Calculated properties

1. trigonal TaMoSSe$_3$ (space group P3m1): rVV10 near-Fermi-level density of states (DOS, window half-width ≈ 0.2 eV) 0.484 states/eV per atom, Hill shear modulus 26.51 GPa, E$_{Hill}$ 67.63 GPa, elastic constant C$_{11}$ 160.8 GPa, elastic constant C$_{12}$ 47.52 GPa, elastic constant C$_{13}$ 12.71 GPa
2. YCr2SiP (space group I4mm): r²SCAN+rVV10 (remark: not the ground state) near-Fermi-level density of states (DOS, window half-width ≈ 0.2 eV) 0.594 states/eV per atom, spin polarization around the Fermi energy -30.02 %, largest on-site spin moment 2.293 Bohr magnetons
3. tetragonal LaNi$_2$Ga$_2$ (space group I4/mmm): r²SCAN+rVV10 near-Fermi-level density of states (DOS, window half-width ≈ 0.2 eV) 0.850 states/eV per atom
4. rhombohedral PtSe (space group R3m): HISS (remark: doubtful) near-Fermi-level density of states (DOS, window half-width ≈ 0.2 eV) 0.322 states/eV per atom